Calculated properties

- amorphous InGaZnO4, O atom (bonded to 1 In and 2 Ga; 2.92 Å from the defect) at an O vacancy holding one H (charge -1; as H on metal; the missing O was bonded to 1 In, 1 Ga and 1 Zn; nearest metals In at 1.9 Å, Ga at 2.1 Å, Zn at 2.1 Å, Ga at 2.8 Å and Ga at 3.2 Å): r²SCAN (remark: such values missed their lab check; a learned potential made the glass; it may ionize in a larger cell; metals trap two of the electrons, and in HSE06 such forms are almost never as stable as charge +1) oxygen-17 quadrupolar coupling C_Q 4.97 MHz, asymmetry parameter η of the electric field gradient tensor 0.02
- amorphous multicomponent oxide with In, Ga and Zn cations in a mole ratio of 1:1:4, O atom (bonded to 1 Ga and 3 Zn; 2.89 Å from the defect) at interstitial H (charge -1; as H on metal; nearest metals Ga at 1.5 Å, In at 2.3 Å, Zn at 2.5 Å, Zn at 2.5 Å and Zn at 3.1 Å): LAK on r²SCAN geometries (remark: such values missed their lab check; a learned potential made the glass; usually not the lowest form at this charge; includes a lasting rearrangement of the glass) oxygen-17 quadrupolar coupling C_Q -3.16 MHz
- amorphous In2O3, O atom (bonded to 3 In; 3.62 Å from the defect) at an O vacancy holding one H (charge -1; as H on metal; the missing O was bonded to 3 In; nearest metals In at 1.8 Å, In at 1.9 Å, In at 2.2 Å, In at 3.5 Å and In at 3.5 Å): LAK on r²SCAN geometries (remark: such values missed their lab check; a learned potential made the glass; it may ionize in a larger cell; metals trap two of the electrons, and in HSE06 such forms are almost never as stable as charge +1; the sign means little, as η is near 1) oxygen-17 quadrupolar coupling C_Q 3.82 MHz
- In-Ga-O in the amorphous phase (In:Ga at. ratio 3:1), O atom (bonded to 3 In; 3.47 Å from the defect) at an O vacancy (charge +2; the missing O was bonded to 2 In and 1 Ga; nearest metals In at 2.5 Å, In at 2.6 Å, Ga at 2.9 Å, Ga at 3.1 Å and In at 3.5 Å): r²SCAN (remark: such values missed their lab check; a learned potential made the glass) oxygen-17 quadrupolar coupling C_Q 5.68 MHz, asymmetry parameter η of the electric field gradient tensor 0.72
- In-Ga-O in the amorphous phase (In:Ga at. ratio 1:1), O atom (bonded to 2 In and 2 Ga; to 1 In and 2 Ga without the defect; 2.60 Å from the defect) at interstitial H (charge +1; as a hydroxyl; nearest metals In at 2.6 Å, Ga at 2.8 Å, In at 2.8 Å, Ga at 3.0 Å and Ga at 3.0 Å): LAK on r²SCAN geometries (remark: such values missed their lab check; a learned potential made the glass) oxygen-17 quadrupolar coupling C_Q 3.77 MHz
- amorphous multicomponent oxide with In, Ga and Zn cations in a mole ratio of 1:3:6, O atom (bonded to 2 Ga and 1 Zn at 1.85 to 1.96 Å), melt-quench model no. 3, without defects: r²SCAN with semicore states (remark: such values missed their lab check; a learned potential made the glass) oxygen-17 quadrupolar coupling C_Q 5.23 MHz
- amorphous In-Ga-Zn oxide (In:Ga:Zn = 1:3:2), O atom (bonded to 2 Ga and 1 Zn at 1.87 to 2.20 Å), defect-free, quenched sample 1: r²SCAN with semicore states (remark: such values missed their lab check; a learned potential made the glass) oxygen-17 quadrupolar coupling C_Q 5.69 MHz
- amorphous multicomponent oxide with In, Ga and Zn cations in a mole ratio of 3:1:2, O atom (bonded to 4 In; 2.75 Å from the defect) at an O vacancy holding one H (charge -1; as H on metal; the missing O was bonded to 3 In and 1 Zn; nearest metals In at 1.7 Å, In at 2.1 Å, In at 2.5 Å, In at 2.7 Å and Zn at 3.7 Å): LAK on r²SCAN geometries (remark: such values missed their lab check; a learned potential made the glass; it may ionize in a larger cell; metals trap two of the electrons, and in HSE06 such forms are almost never as stable as charge +1) oxygen-17 quadrupolar coupling C_Q 2.55 MHz
- In-Zn-O in the amorphous phase (In:Zn at. ratio 2:1), O atom (bonded to 4 In; 3.52 Å from the defect) at interstitial H (charge -1; as a hydroxyl; nearest metals In at 2.3 Å, Zn at 2.3 Å, In at 2.4 Å, In at 2.5 Å and In at 2.9 Å): LAK on r²SCAN geometries (remark: such values missed their lab check; a learned potential made the glass; it may ionize in a larger cell; metals trap two of the electrons, and in HSE06 such forms are almost never as stable as charge +1; includes a lasting rearrangement of the glass) oxygen-17 quadrupolar coupling C_Q -3.04 MHz
- amorphous In-Ga-Zn oxide (In:Ga:Zn = 2:1:1), O atom (bonded to 3 In and 1 Zn; 3.72 Å from the defect) at interstitial H (charge +1; as a hydroxyl; nearest metals Zn at 2.6 Å, In at 2.6 Å, In at 2.6 Å, Zn at 3.0 Å and Ga at 3.0 Å): LAK on r²SCAN geometries (remark: such values missed their lab check; a learned potential made the glass) oxygen-17 quadrupolar coupling C_Q 1.64 MHz
- In-Ga-O in the amorphous phase (In:Ga at. ratio 1:5), O atom (bonded to 3 Ga; 2.62 Å from the defect) at an O vacancy (charge 0; the missing O was bonded to 4 Ga; nearest metals Ga at 1.3 Å, Ga at 1.6 Å, Ga at 2.3 Å, Ga at 2.3 Å and Ga at 3.4 Å): HSE06 on r²SCAN geometries (remark: such values missed their lab check; a learned potential made the glass) oxygen-17 quadrupolar coupling C_Q 5.77 MHz
- amorphous In-Ga-Zn oxide (In:Ga:Zn = 1:1:2), O atom (bonded to 1 In, 1 Ga and 2 Zn; 3.41 Å from the defect) at interstitial H (charge -1; as a hydroxyl; nearest metals Zn at 2.6 Å, Zn at 2.6 Å, Ga at 2.6 Å, Ga at 2.6 Å and In at 2.9 Å): HSE06 on r²SCAN geometries (remark: such values missed their lab check; a learned potential made the glass; metals trap two of the electrons, and in HSE06 such forms are almost never as stable as charge +1; includes a lasting rearrangement of the glass) oxygen-17 quadrupolar coupling C_Q 3.96 MHz